formula  system  theory  remark  energy of solution of lanthanum from hexagonal La$_2$O$_3$, forming monoclinic HfO$_2$ [eV per La]  doping-induced change in vacuum-level offset (absolute value) [eV]
t-HfO$_2$ (101) slab in vacuum (P42/nmc, 6 cation layers)  indexed on a 3.6 × 3.6 × 5.2 Å cell, 1×2 cell, bare, doped with 2 La for Hf and 1 O vacancy per 89 Å² cell, dopants in the middle layers  r2SCAN on r2SCAN+rVV10 geometries  not checked against measurements; the doped film is only metastable  0.114  0.11